Computed values

According to r2SCAN, a Bi_Ta center (site 1 of 4) in Ta5Nb2MoC8 (space group C2/m) (1 in 10) has a substitution energy of 7.9 eV. According to r2SCAN, MgNb2Ir3 (space group P4/mmm) has a lattice constant a of 2.950 Å, a lattice constant c of 10.78 Å, a density of 13.93 g/cm³, a mean distance to the nearest neighbour of 2.729 Å and a shortest distance between two atoms of 2.703 Å. According to r2SCAN, Y4Cu4O4Se3S (space group I4mm) has a formation energy of -2.2 eV per atom. According to PBEsol, a CeCoGe(100) slab (space group P4/nmm) (4.1 Å film) (remark: doubtful) has a density of states within about 0.2 eV of the Fermi level of 1.907 states/eV per atom. At the r2SCAN+SOC level, a neutral B vacancy in Hf2BTe (space group R-3m) (28-atom cell, from the pure elements) (remark: doubtful: it includes the strain energy of another functional's geometry) shows a formation energy of 2.6 eV. According to WC, a (0001) film of MgAg3 (about 7 Å thick) has a work function of 4.3 eV. At the HISS level, Zr2CoNiSb2 (space group I-42d) shows a calculated band gap of 0.0 eV. At the r2SCAN level, ScNi4As2 (space group P42/mnm) shows a lattice constant a of 7.049 Å, a lattice constant c of 3.707 Å, a density of 7.745 g/cm³, a mean distance to the nearest neighbour of 2.407 Å and a shortest distance between two atoms of 2.338 Å. At the LDA level, a neutral O_i center in Zn3S2Se (space group I-4m2) (30-atom cell, from the pure elements) (remark: doubtful: it includes the strain energy of another functional's geometry) shows a formation energy of -0.4 eV. At the HSE06 level, a Co2AgAl(11-20) slab (space group P3m1) (8.1 Å film) shows a magnetic moment of 1.0 μB per atom. According to PBEsol, a (101) film of CaCl2 (about 14 Å thick, with F for the outermost Cl) has an ionization energy of 5.9 eV. At the PBEsol+DMFT level, a neutral Cu_i center in LaCrF6 (space group Fm-3m) (32-atom cell) shows a largest lasting moment of a d shell in the paramagnet of 2.928 μB and a largest instantaneous moment of a d shell of 3.007 μB.